DFT results

* indium gallium zinc oxide (11-20) surface (R3m), 8.2 Å film: PBEsol electron affinity χ 4.7 eV
* β-GaS (P63/mmc), sheet, 3 layers: LDA electron affinity χ 4.2 eV
* SnSiO4 (Cmmm), (010) surface, 6.4 Å film: PBE electron affinity χ 5.8 eV
* t-zirconium oxide (100) surface, 5.4 Å film: PBE electron affinity χ 2.3 eV [lab value: ZrO2 (phase not stated): electron affinity = 2.5 eV]
* BaBiClSr (110) surface (P4/mmm), 13.2 Å film: PBE electron affinity χ 2.9 eV
* Janus PtSSe (P3m1), ultrathin sheet, 2 layers: r2SCAN (remark: doubtful) electron affinity χ 5.5 eV
* CdS, (11-20) film, about 8 Å thick, with Te for the outermost S: HSE06@PBE electron affinity χ 3.7 eV
* Ga2InP3 (10-10) surface (P63mc), 6.8 Å film: r2SCAN electron affinity χ 3.8 eV
* sphalerite zinc telluride (110) surface, 10.9 Å film: HSEsol electron affinity χ 3.4 eV [lab value: ZnTe (F-43m): electron affinity = 3.5 eV (300 K)]
* MnSiSb2 (P3m1), (11-20) surface, 4.0 Å film: LDA electron affinity χ 4.8 eV
* R-niobia (110) surface, 11.0 Å film: r2SCAN electron affinity χ 4.2 eV [lab value: Nb2O5 (phase not stated): electron affinity = 4.33 eV]
* BaBrI, sheet: PBE+D3(BJ) (remark: doubtful) electron affinity χ 2.4 eV